At the LDA level, CuMo₄Ti in F4̄3m, No. 216 shows an energy of formation of 0.41 eV per atom. According to PBEsol+D3, C10Cl8 in P21/c has a calculated band gap of 2.20 eV. At the HSE06 level, V8CrMo in C2/m (remark: doubtful: it includes the strain energy of another functional's geometry) shows an energy of formation of 0.06 eV per atom. At the MACE-MPA-0 (machine-learned potential) level, Cr₂LaSi₂ in I4/mmm, No. 139 (remark: not the ground state; doubtful: it relaxed to a cell whose proportions differ from the given one's by over 8%; without LO-TO splitting) shows a top optical phonon of 305 cm⁻¹.